L12 Fe3Ga, Zr(Ga), 1 in every 8 substituted by PBEsol => N(E) within ~0.4 eV of E_F 0.770 states/eV per atom, spin polarisation near the Fermi level -29.60 %, total magnetization of the cell 53.39 Bohr magnetons, largest local spin magnetic moment μ_spin 2.321 Bohr magnetons